We ran rev-vdW-DF2//r2SCAN+rVV10 on the reaction O-[C3H9Si]* + Ru(EtCp)2 → O-Ru(EtCp)* + [C3H9Si]EtCp (Ru(EtCp)2 = bis(ethylcyclopentadienyl)ruthenium) at a full inhibitor layer of (dimethylamino)trimethylsilane (bound by SiMe3(NMe2) + H* → SiC3H9* + C2H7N; 2.7 per nm²), less one molecule per cell, on amorphous MoO3 with 4.1 OH/nm² (model of the native oxide on Mo) (1.46 nm² cell) (remark: not checked against measurements; a lower path may exist; a structure isn't fully relaxed; from a constrained structure, not a true saddle; its electronic state is in doubt; one patch of a glass that a learned potential made) and found that its energy of the transition state with respect to the separated reactants is 4.64 eV and its reaction barrier from the adsorbed state is 5.71 eV.
When the reaction MoO2Cl2 → MoO2Cl* + Cl* at a full inhibitor layer of p-toluidine (bound by toluidine → C7H8N* + ½ H2; 5.6 per nm²) on bare TiN(100) (1.78 nm² cell) is calculated with optB88-vdW//r2SCAN+rVV10 (remark: not checked against measurements; from a constrained structure, not a true saddle; the inhibitors move aside, over an unknown barrier), the energy of the transition state with respect to the separated reactants is 3.58 eV, the reaction barrier from the adsorbed state is 4.17 eV and the inhibitor-induced shift in transition-state energy (inhibited minus uninhibited surface, each at its best site) is 7.07 eV.
We ran optB88-vdW//r2SCAN+rVV10 on the reaction O-H* + MoO2Cl2 → O-MoO2Cl* + HCl at a full inhibitor layer of butylphosphonic acid (bound by BuPO3H2 + OH* → PC4H10O3* + H2O; 1.4 per nm²), less one molecule per cell, on a-WO3 with 4.1 OH/nm² (W native oxide model) (1.46 nm² cell) (remark: not checked against measurements; a lower path may exist; from a constrained structure, not a true saddle; one patch of a glass that a learned potential made; the constraint may raise the top) and found that its energy of the transition state with respect to the separated reactants is -0.19 eV, its reaction barrier from the adsorbed state is 0.68 eV and its inhibitor-induced shift in transition-state energy (inhibited minus uninhibited surface, each at its best site) is 0.09 eV.
We ran r2SCAN+rVV10 on the reaction HfCl4 → HfCl3* + Cl* at a full inhibitor layer of 1,3-diisopropylimidazol-2-ylidene (bound by IiPr → IiPr*; 1.3 per nm²) on bare Cu(111) surface (1.48 nm² cell) (remark: not checked against measurements; the top may be a constrained point on the way into the layer) and found that its energy of the transition state with respect to the separated reactants is -0.29 eV and its inhibitor-induced shift in transition-state energy (inhibited minus uninhibited surface, each at its best site) is 0.82 eV.
We ran r2SCAN+rVV10 on the reaction HfCp2Cl2 → Hf(C5H5)Cl2* + C5H5* (with further changes of bonds; HfCp2Cl2 = dichlorobis(cyclopentadienyl)hafnium) on native-oxide model for ruthenium consisting of a disordered RuO2 layer on Ru(0001) with 3.8 OH per square nanometre (1.57 nm² cell) (remark: this method missed its lab check on barriers; a lower path may exist; one patch of a glass that a learned potential made; other bonds change too) and found that its energy of the transition state with respect to the separated reactants is -0.51 eV.
We ran r2SCAN+rVV10 on the reaction Hf(NMe2)4 → HfC8H24N4(H)* (in which the surface's O-H bond parts, with what it took from the surface in brackets; Hf(NMe2)4 = tetrakis(dimethylamido)hafnium) at a full inhibitor layer of octylphosphonic acid (bound by OctPO3H2 + OH* → PC8H17O3* + H* + H2O; 5.0 per nm²), less one molecule per cell, on amorphous HfO2 with 6.7×10¹⁴ OH/cm² (1.19 nm² cell) (remark: not checked against measurements; from a constrained structure, not a true saddle; one patch of a glass that a learned potential made; the reference layer relaxed to a lower form) and found that its energy of the transition state with respect to the separated reactants is 2.80 eV and its reaction barrier from the adsorbed state is 3.53 eV.
We ran r2SCAN+rVV10 on the reaction O-H* + Zr(NMe2)4 → O-Zr(NMe2)3* + HNMe2 (Zr(NMe2)4 = tetrakis(dimethylamido)zirconium) at a full inhibitor layer of acetylacetone (enol) (bound by Hacac + OH* → C5H7O2* + H2O; 3.0 per nm²) on hydroxylated m-ZrO2(-111) slab carrying 4.5 bridging OH per nm² (1.33 nm² cell) (remark: not checked against measurements; the inhibitors move aside, over an unknown barrier) and found that its energy of the transition state with respect to the separated reactants is 1.94 eV, its reaction barrier from the adsorbed state is 2.61 eV, its inhibitor-induced shift in transition-state energy (inhibited minus uninhibited surface, each at its best site) is 4.52 eV, its final-state energy with products adsorbed, relative to reactants at infinite separation is 1.82 eV and its ΔE_rxn (separated reactants → separated products) is 0.88 eV.
When the reaction [C6H5O3P]H* + MoO2Cl2 → [C6H5O3P]MoO2Cl* + HCl at a full inhibitor layer of phenylphosphonic acid (bound by PhPO3H2 + OH* → PC6H6O3* + H2O; 3.4 per nm²), less one molecule per cell, on amorphous SiO2 with 4.1×10¹⁴ OH/cm² (1.45 nm² cell) is calculated with HSE06-D3(BJ)//r2SCAN+rVV10 (remark: not checked against measurements; one patch of a glass that a learned potential made; the slab has a lower form), the energy of the transition state with respect to the separated reactants is -0.46 eV and the reaction barrier from the adsorbed state is 1.08 eV.
When the reaction Ru(acac)2(CO)2 → RuC12H14O6* (in which its C bonds to the surface's O; Ru(acac)2(CO)2 = bis(acetylacetonato)dicarbonylruthenium) on amorphous TiO2 with 4.1×10¹⁴ OH/cm² (1.46 nm² cell) is calculated with optB88-vdW//r2SCAN+rVV10 (remark: r2SCAN+rVV10 missed its lab check on barriers; one patch of a glass that a learned potential made), the energy of the transition state with respect to the separated reactants is -0.34 eV.
We ran HSE06-D3(BJ)//r2SCAN+rVV10 on the reaction Ru(tmm)(CO)3 → Ru(tmm)(CO)2* + CO (Ru(tmm)(CO)3 = tricarbonyl(trimethylenemethane)ruthenium) at a full inhibitor layer of pinacolborane (bound by HBpin + H* → BC6H12O2* + H2; 1.7 per nm²) on a-Si3N4 with an areal density of 4.3 per nm² for NH2 and 4.3 per nm² for NH (1.16 nm² cell) (remark: not checked against measurements; from a constrained structure, not a true saddle; its edge-sharing tetrahedra may be unusually reactive; one patch of a glass that a learned potential made; the constraint may raise the top; the slab has a lower form) and found that its energy of the transition state with respect to the separated reactants is 2.32 eV, its reaction barrier from the adsorbed state is 2.89 eV and its inhibitor-induced shift in transition-state energy (inhibited minus uninhibited surface, each at its best site) is 1.48 eV.
We ran r2SCAN+rVV10 on the reaction [C12H28NSi]* + MoCl5 → Cl* + [C12H28NSi]MoCl4* at a full inhibitor layer of (dimethylamino)dimethyl(octyl)silane (bound by SiMe2(nOct)(NMe2) → SiC12H28N* + ½ H2; 2.6 per nm²) on bare Mo(110) surface (1.54 nm² cell) (remark: not checked against measurements; from a constrained structure, not a true saddle; the top may be a constrained point on the way into the layer) and found that its energy of the transition state with respect to the separated reactants is -0.87 eV.
We ran optB88-vdW//r2SCAN+rVV10 on the reaction MoCl5 → MoCl5* (between the inhibitors) at a full inhibitor layer of 1-octanethiol (bound by OctSH → C8H17S* + ½ H2; 6.1 per nm²), less one molecule per cell, on bare W(110) surface (1.48 nm² cell) (remark: not checked against measurements; the inhibitors move aside, over an unknown barrier; the top may be a constrained point on the way into the layer) and found that its energy of the transition state with respect to the separated reactants is -0.55 eV.